Formula; Symmetry; System; Theory; Remark; Result
Ge; Fd3̄m, cubic; ordered substitutional alloy with Be occupying 1/16 of the Ge sites, electrically neutral R3m cell of Ge₁₅Be, tensile test along [111], fully relaxed apart from the imposed strain; DFT-r2SCAN; -; "true tensile stress (at 15% tensile strain) 14.0 GPa; true tensile stress (at 17.5% tensile strain) 15.1 GPa; true tensile stress (at 20% tensile strain) 15.8 GPa; true tensile stress (at 21.1% tensile strain) 15.8 GPa; true tensile stress (at 22.5% tensile strain) 15.7 GPa; true tensile stress (at 25% tensile strain) 8.21 GPa"
h-BN; P6₃/mmc, hexagonal; defect pair of a C dopant on a B site and a H interstitial, at the measured lattice, charge 0, atom: C with 1 H at 1.09 Å and 3 N at 1.48 Å, part of the defect; r²SCAN ΔSCF; such values missed their lab check; "core-level C 1s binding-energy shift (relative to C on N's site at charge -1) 8.02 eV; initial-state part of the C 1s shift (relative to C on N's site at charge -1) 7.61 eV; final-state (screening) part of the C 1s shift (relative to C on N's site at charge -1) 0.41 eV"
monoclinic HfO₂; -; defect pair of a S dopant on an O site and a Sc dopant on a Hf site, charge 0, spin 1/2, on the O site with 3 Hf at a mean 2.08 Å, about C1 symmetry, nucleus: O with 3 Hf at 2.08 to 2.15 Å, 2.99 Å from the atom with the most spin; r²SCAN on HSE06 geometries; "this charge is never the stable one; in a test radical the isotropic part was over 25% off the all-electron value"; "isotropic ¹⁷O hyperfine coupling a -8.79 MHz; axial ¹⁷O hyperfine coupling b (A∥ = a + 2b) -4.46 MHz"
a 2-atom Sb cluster on Co(0001); -; lowest form found, unreacted with the surface; r²SCAN+rVV10; this method missed its lab check; "binding energy per atom against isolated adatoms (positive if bound) 0.04 eV; energy to detach one atom as an isolated adatom 0.09 eV; binding energy per atom against free atoms (positive if bound) 4.03 eV"